r2SCAN gives an In atom (neighbours O at 2.18, 2.18, 2.19, 2.19, 2.21 and 2.27 Å; nearest metal Zn at 3.11 Å; 6.16 Å from the defect) at an O vacancy holding one H (charge 0; as H on metal; the missing O was bonded to 1 In and 3 Zn; nearest metals Zn at 1.9 Å, Zn at 2.2 Å, Zn at 2.2 Å, In at 2.7 Å and Zn at 3.1 Å) in a-InZnO (In:Zn = 1:5) (remark: not checked against measurements; a learned potential made the glass; it may ionize in a larger cell; this method's Ga and In couplings were 30 to 70% too small in two measured radicals; the isotropic part lacks core polarization; this form is never the stable one in HSE06) a Fermi contact term for ¹¹⁵In of 74.4 MHz, a principal value of A(¹¹⁵In) with the smallest magnitude of 72.9 MHz, an A_mid(¹¹⁵In) (hyperfine principal value of intermediate magnitude) of 73.2 MHz and a ¹¹⁵In hyperfine interaction along the principal axis of strongest coupling of 77.0 MHz.
r²SCAN on HSE06 geometries predicts that C on O's site next to C on O's site in monoclinic ZrO2 (space group P21/c) (charge +1, spin 1/2, on the O site with 3 Zr at a mean 2.09 Å and the O site with 3 Zr at a mean 2.09 Å, about C1 symmetry, nucleus: C with 1 C at 1.29 Å and 3 Zr at 2.33 to 2.67 Å, part of the defect and with the most spin) (remark: in a test radical the isotropic part was over 25% off the all-electron value) has an A_iso(¹³C) of 10.1 MHz and an anisotropic ¹³C HFC A_aniso (A∥ = A_iso + 2A_aniso) of 19.5 MHz.
HSE06 gives a pair made of a missing oxygen atom and carbon incorporated on the silicon sublattice (v_O–C_Si) in α-quartz silicon(IV) oxide (μ_tot(q = -2) = 0 μB, μ_tot(q = -3) = 1 μB, q = -2 in a metastable atomic configuration) (remark: it has rearranged away from the named sites; an unsure charge correction; other motions may carry the capture; one vibration describes it poorly; from an extrapolated curve; such barriers missed their lab check, and real ones can be far lower) a Marcus hole-capture barrier, q = -3 of 1.34 eV.
DD-PBE0 on HSE06 geometries gives palladium incorporated on the zinc sublattice (Pd_Zn) in zinc monoxide (ZnO) (charge 0, spin 1, about Cs symmetry, nucleus: Pd with 4 O at 2.12 to 2.14 Å, part of the defect and with the most spin) (remark: transition-metal guests' couplings missed their lab check; the orbital term is left out, and may be large) a Fermi contact hyperfine coupling of ¹⁰⁵Pd of 84.1 MHz and a Pd-105 anisotropic hf coupling b (A_parallel = a_iso + 2b) of -7.18 MHz.
r2SCAN gives C on Al's site next to Ge on Al's site in α-Al2O3 (space group R-3c) (charge 0, C3 symmetry) a mean separation of the defect's carbon atom from 3 neighbouring oxygen atoms of 1.505 Å and a total magnetic moment (spin contribution) of 0 Bohr magnetons.
harmonic transition-state theory on RPBE//rev-vdW-DF2 gives the reaction (CH3)2NNH2* → CH3N(CH2)NH2* + H* on Ir(111) precovered with 1.9 (EtCp) per nm² (1.61 nm² cell) (remark: may be too fast, as any rise to the separated fragments isn't counted) a log10(k1/s⁻¹), forward step, T = 200 °C of 5.3, a log10(k1/s⁻¹), forward step, T = 300 °C of 6.6 and a log10(k1/s⁻¹), forward step, T = 400 °C of 7.5.
r²SCAN+rVV10 gives three-coordinated Si defect (2 × Si, 1 × O neighbors) near the interface of Si(001) with SiO₂ (1.2 Å into the Si from interface 1, total charge 0, reaction: Si-H + NH3 → Si-NH2 + H2) (remark: one path at one site in one model; not checked against measurements) an initial-state energy relative to the isolated neutral passivated site and gas-phase NH₃ of -0.44 eV, a TS energy vs. isolated neutral passivated site + NH₃(g) of 0.37 eV and a FS energy vs. lone neutral passivated center and NH₃(g) of -0.58 eV.
r2SCAN predicts that an In atom (bonded to 6 O; 3.57 Å from the defect) at an O vacancy holding one H (charge +1; as H on metal; the missing O was bonded to 1 In and 2 Ga; nearest metals Ga at 1.9 Å, Ga at 2.2 Å, In at 2.8 Å, In at 3.4 Å and In at 3.5 Å) in amorphous In-Ga-Zn oxide (In:Ga:Zn = 3:1:1) (remark: not checked against measurements; a learned potential made the glass; without the cell's charged background, about 0.2 eV higher per unit of positive charge; with the core hole its sign may differ) has an In 1s BE shift (initial state only) vs. mean In BE of the defect-free film of 0.02 eV and an initial-state chemical shift of the In 1s XPS binding energy from the same atom's defect-free value of 0.06 eV.
RPBE//rev-vdW-DF2 predicts that AlH(CH₃)₂ on Al-terminated Al₃Ta(110) with 17.2 F atoms per nm² preadsorbed (in-plane cell area 1.4 nm²) (remark: the same calculation in rev-vdW-DF2 missed its lab check on clean surfaces; the surface itself rearranges; an adsorbed state may be short-lived; it may split as it lands; the layer has a lower arrangement that the search missed; may include a further rebuilding of the surface; the layer is metastable; it binds differently on the clean surface) has a ΔΔE_ads vs. clean surface (positive = weaker binding) of 1.20 eV.
PBEsol gives the band of the Ge-H stretch of GeH3 bonded to Ge (one mode per cell) at the reacting site after the step Ge2H6(g) → GeH3* + GeH3* (at two bonded surface atoms (bare Si and bare Ge)) on otherwise H-covered Si(110) (1.3 nm² cell) (remark: not checked against measurements; the product may have lower forms) an integrated IR absorption intensity per cell, polarised along the surface normal of 1.6 km/mol.
optB88-vdW//rev-vdW-DF2 predicts that the reaction cyclo[CH(SiH)CHCHCHCH]* → (Cp)* + SiH* on Si-terminated Mo5Si3(110) (remark: not checked against measurements) has an energy of reaction with all species adsorbed separately of 0.30 eV.
PBEsol gives N diffusion along the coincidence interface of Ru(0001) with O-terminated α-quartz SiO2(0001) (periodic interface cell with 13:4 surface cells, 13.9° between the lattices, SiO₂ strain -0.9% × -0.9%) (remark: the same calculation in r2SCAN missed its lab check; an idealized interface; some host atoms leave their sites in the lowest form) an Ea along [2-1-10], with any defect formation energy included of 2.20 eV, an Ea along [01-10], with any defect formation energy included of 2.20 eV, a change in diffusion activation energy from bulk to boundary (direction of lowest activation energy) of 1.14 eV and a lowest grain-boundary diffusion activation energy relative to bulk, including the segregation energy of -0.82 eV.
r²SCAN+rVV10 gives a neutral Ge atom on Ga's site in clean GaAs(001)-β2(2×4) (A = 2.55 nm² per surface cell) (remark: includes a rearrangement of the surface) a mean length of the Ge atom's bonds to the host (in the second atomic layer (a fourfold site)) of 2.49 Å and a mean length of the Ge atom's bonds to the host in the fourth atomic layer of 2.46 Å.
ωB97M-V/SMD//B3LYP-D4 gives the aqueous cleavage of the Zr-O bond of Zr(OH)F2-OZr(OH)3 (a cluster model of ZrO2) by H2O2 (keeping its O-O bond) (3 further explicit waters, etchant at 1 mol/L, a path on which the metal first binds the new group) (remark: this method missed its lab check; the metal has fewer neighbors than in many solids, so may react far more easily than its film; the metal may hold too few waters; ωB97M-V's barriers on metals are below measured ones; forms with a further bridge, which can be much lower, were left out) a gas-phase ΔEel part of the activation Gibbs energy at 25 °C of 114.6 kJ/mol, a continuum solvation contribution to the Gibbs energy of activation at 25 °C of -53.7 kJ/mol, a ΔZPE‡ at 25 °C of 1.5 kJ/mol, a thermal enthalpy part of the Gibbs energy barrier at 25 °C of -3.9 kJ/mol and an activation entropy term −TΔS‡ at 25 °C of 7.7 kJ/mol.
r²SCAN+rVV10 gives polar orthorhombic (Pca21) Hf0.5Zr0.5O2 with Al on 3.12% of the cation sites and H on 1.56% of the anion sites (stress-free, one quasi-random Zr16Hf15AlO63H cell) an average transverse effective charge Z*T of Al of 3.42 e, an average transverse effective charge Z*T of Hf of 5.21 e, an average transverse effective charge Z*T of Zr of 5.32 e, an average transverse effective charge Z*T of O of -2.63 e and an average transverse effective charge Z*T of H of -0.90 e.
r2SCAN gives an extra B atom in amorphous TiN (in one cell, at the highest saddle of the easiest endless path, with nearby atoms N 1.43, Ti 2.33, Ti 2.36, Ti 2.38, Ti 2.38, Ti 2.76, Ti 2.84 Å away, without zero-point energy) (remark: not checked against measurements; an unconverged hop may be higher; for H in metallic glasses such barriers are mostly above the measured ones; a learned potential made the glass) an activation energy for B permeation per atom, with respect to α-rhombohedral B of 2.14 eV.